Calculated properties

At the DFT (r2SCAN) level, a Zn atom (neighbours O at 1.93, 1.97 and 2.05 Å; H at 1.63 Å; nearest metal Ga at 2.71 Å; 1.63 Å from the defect) at interstitial H (charge -1; as H on metal; nearest metals Zn at 1.6 Å, Ga at 1.9 Å, Ga at 2.9 Å, Ga at 2.9 Å and Ga at 3.0 Å) in Ga-Zn-O in the amorphous phase (Ga:Zn at. ratio 2:1) (remark: not checked against measurements; a learned potential made the glass; usually not the lowest form at this charge; without the cell's charged background, about 0.2 eV higher per unit of positive charge; with the core hole its sign may differ) shows an initial-state Zn 1s binding-energy shift (relative to its element's mean in the defect-free film) of 0.00 eV and an initial-state Zn 1s binding-energy shift (relative to the same atom without the defect) of -0.77 eV. According to HSE06 on r2SCAN geometries, a Ga atom (neighbours O at 1.85, 1.87, 1.91, 1.97 and 2.10 Å; nearest metal Zn at 2.71 Å; 2.73 Å from the defect) at interstitial H (charge +1; as a hydroxyl; nearest metals Zn at 2.4 Å, Ga at 2.7 Å, Zn at 2.8 Å, Ga at 2.8 Å and Zn at 2.9 Å) in low-density amorphous InGaZnO₄ (5.53 g/cm³) (remark: such values missed their lab check; a learned potential made the glass; the sign means little, as η is near 1) has a quadrupole coupling C_Q of ⁷¹Ga of -14.8 MHz and a field-gradient asymmetry η of 0.95. According to PBEsol on HSE06 geometries, Mg on Al's site next to Si on Al's site in theta-Al2O3 [C2/m] (charge +1, spin 1/2, on the Al site with 4 O at a mean 1.77 Å and the Al site with 6 O at a mean 1.93 Å, about C1 symmetry, nucleus: Al with 4 O at 1.73 to 1.83 Å, 1.83 Å from the atom with the most spin) (remark: HSE06, which gave the structure, may spread the hole too far) has a quadrupole coupling eQVzz/h of ²⁷Al of 8.52 MHz and a net spin on the atom (in its Voronoi cell) of -0.003 electrons. At the RPBE//r2SCAN+rVV10 level, the reaction AsH2C(CH3)3(g) → AsHC(CH3)3* + H* (dissociative adsorption) at the two atoms of one dimer (bare As and bare As) on clean AlAs(001)-c(4×4)β surface (at the center dimer of a dimer block, 1.28 nm² supercell) (remark: r2SCAN+rVV10 missed its lab check on barriers) shows an activation barrier (from the adsorbed state) of 1.65 eV, a transition-state energy (relative to the separated reactants) of 1.91 eV and an overall barrier (largest rise from any state to a later one) of 1.91 eV. At the r2SCAN+rVV10 level, the band of the symmetric C-H stretch of CH3 bonded to N (one mode per cell) at the reacting site after the step O-H* + Hf(NMe2)4 → O-Hf(NMe2)3* + HNMe2 on hydroxylated MgO(111) with 13.1 bridging OH groups per nm² (0.9 nm² surface cell) (remark: the product may have lower forms) shows a mean length of the stretching bonds of 1.104 Å and a Cartesian force constant between the bond's two atoms (along the bond) of 26.5 eV/Å². At the hybrid DFT (HSE06) level, Co replacing Si in sinoite (Si₂N₂O) (charge 0, spin 5/2, about C1 symmetry, nucleus: Co with 1 O at 1.78 Å and 3 N at 1.81 to 1.84 Å, part of the defect and with the most spin) (remark: not checked against measurements) shows a quadrupole coupling eQVzz/h of ⁵⁹Co of 46.8 MHz and a field-gradient asymmetry η of 0.61. According to PBE0-D3(BJ)/SMD//B3LYP-D4, the aqueous cleavage of the In-O bond of InCl2(H2O)-OIn(OH)2(H2O) (a cluster model of In2O3) by acid hydrolysis with H3O⁺ (3 further explicit waters, etchant at 1 mol/L, hydrolysis) (remark: this method missed its lab check; the change with temperature is unreliable; the metal has fewer neighbors than in many solids, so may react far more easily than its film; the metal may hold too few waters; ωB97M-V's barriers on metals are below measured ones; forms with a further bridge, which can be much lower, were left out) has a log10 of the Eyring rate per bond in s⁻¹ (80 °C, 1 mol/L of etchant) of 8.0 and a log10 of the Eyring rate per bond in s⁻¹ (160 °C, 1 mol/L of etchant) of 8.7. At the r2SCAN ΔSCF level, a Zr atom (bonded to 4 O at 2.08 to 2.23 Å, 1 H at 2.17 Å and 1 Ti at 3.06 Å; bonded to the added H; 2.8 Å into the orthorhombic Hf0.5Zr0.5O2 from the electrode's outer plane that the polarization points towards) at interstitial H (1.8 Å into the orthorhombic Hf0.5Zr0.5O2 from the electrode's outer plane that the polarization points towards) in a stack of orthorhombic Hf₀.₅Zr₀.₅O₂ sandwiched between two TiN(111) electrodes (remark: atoms' shifts narrowly missed their lab check; one small model of the interface; the stack's own moments are left out; without the defect, a final state screened by an electron from the metal, up to 1 eV under the poorly screened one; a final state screened by an electron from the metal, up to 1 eV under the poorly screened one) shows a core-level Zr 3d binding-energy shift (relative to the same atom without the defect) of 0.08 eV. At the HSE06 on r2SCAN geometries level, an O atom (bonded to 1 In and 2 Ga; 3.66 Å from the defect) at interstitial H (charge +1; as a hydroxyl; nearest metals Ga at 2.3 Å, Ga at 2.5 Å, Ga at 2.7 Å, In at 2.9 Å and In at 3.1 Å) in amorphous In-Ga oxide (In:Ga = 1:5) (remark: such values missed their lab check; a learned potential made the glass) shows a quadrupole coupling C_Q of ¹⁷O of 5.39 MHz. At the DFT (r2SCAN) level, an O atom (bonded to 1 In, 1 Ga and 1 Zn; 3.15 Å from the defect) at an O vacancy with one H 2.9 Å away (charge -1; as H on metal; the missing O was bonded to 1 In, 1 Ga and 2 Zn; the metals nearest to the vacant site are Ga at 1.7 Å, In at 1.9 Å, Zn at 2.2 Å, Zn at 2.3 Å and In at 3.6 Å) in amorphous indium gallium zinc oxide with an atomic ratio of In:Ga:Zn = 3:2:1 (remark: such values missed their lab check; a learned potential made the glass; it may ionize in a larger cell; metals trap two of the electrons, and in HSE06 such forms are almost never as stable as charge +1) shows a quadrupole coupling C_Q of ¹⁷O of 4.70 MHz and a field-gradient asymmetry η of 0.87. At the r2SCAN ΔSCF on r2SCAN+rVV10 geometries level, a surface Hf atom (bonded to 6 O, and to Cl of the adsorbate; 1.3 Å below the adsorbate-free surface's top heavy atom; one of 2 alike) beside intact adsorbed MoOCl4 on bare, unpassivated (1̄11) surface of the monoclinic polymorph of HfO₂ (at a coverage of 0.76/nm²) (remark: its lab check passed, but had no case like this; its calibration, in a metal, may not carry over; less sure for a transition metal in a compound) shows a core-level Hf 4f7/2 binding energy (from the vacuum level of the adsorbate-free surface, calibrated to one measured line) of 21.62 eV. At the r2SCAN ΔSCF on HSE06 geometries level, an added Cl atom (bonded to 1 Si at 2.04 Å; 2.9 Å into the amorphous Si4O5N2 from the interface) at a Si dangling bond (backed by two N and one O) with added Cl (charge 0; 2.3 Å into the amorphous Si4O5N2 from the interface) in a stack of Si₄O₅N₂/Si(001) stack (remark: atoms' shifts narrowly missed their lab check; one small model of the interface) shows a core-level Cl 2p3/2 binding energy (from the valence band maximum of Si, calibrated to one measured line) of 199.37 eV. At the DFT (r2SCAN) level, a substrate-free layer, 1.14 nm thick, parallel to the (001) plane of TaP [I4₁md, No. 109] (thickness: 8 atomic layers, termination: asymmetric (Ta on top), top-side adsorbate: ordered O at 9 atoms/nm², temperature: 300 K, transport axis: in-plane <100> with the lower conductance) (remark: not checked against measurements; for the clean film: magnetic here, unlike the bulk, perhaps spuriously; for the clean film: functionals differ widely on its moments) shows a ratio to the clean film's ballistic conductance (along the same crystal direction) of 1.08. At the PBE0-D3(BJ)/SMD//B3LYP-D4 level, the aqueous cleavage of the In-O bond of [In(OH)3-OSi(OH)3]⁻ (a cluster model of a silicate of In) by H3PO4 (3 further explicit waters, etchant at 1 mol/L, a path on which the metal first binds the new group) (remark: this method missed its lab check; a structure keeps a stray imaginary mode; the metal has fewer neighbors than in many solids, so may react far more easily than its film; the metal may hold too few waters; ωB97M-V's barriers on metals are below measured ones; forms with a further bridge, which can be much lower, were left out) shows a Gibbs energy barrier at 25 °C (largest rise from the reactants or any minimum reached first) of 34.3 kJ/mol. At the HSE06 on r2SCAN geometries level, an O atom (bonded to 2 In, 1 Ga and 1 Zn; 2.77 Å from the defect) at an O vacancy holding one H (charge -1; as H on metal; the missing O was bonded to 1 In, 1 Ga and 1 Zn; nearest metals Ga at 1.5 Å, In at 1.8 Å, Zn at 2.1 Å, In at 3.6 Å and In at 3.6 Å) in amorphous indium gallium zinc oxide with an atomic ratio of In:Ga:Zn = 2:1:1 (remark: such values missed their lab check; a learned potential made the glass; it may ionize in a larger cell; metals trap two of the electrons, and in HSE06 such forms are almost never as stable as charge +1) shows a quadrupole coupling C_Q of ¹⁷O of 3.09 MHz. At the rev-vdW-DF2 level, an ordered monolayer of the sulfonic acid C12H26O3S (R-SO3H → RSO3* + ½ H2, R = dodecyl) on (111) face of bare iridium (molecular coverage 3.93 nm⁻², 1 per periodic cell) (remark: not checked against measurements; a thicker slab probably binds a little more strongly) shows a reaction energy per molecule (from the uncoated surface and the gas, negative if favourable) of -1.90 eV and a reaction energy per area (from the uncoated surface and the gas, negative if favourable) of -7.5 eV/nm².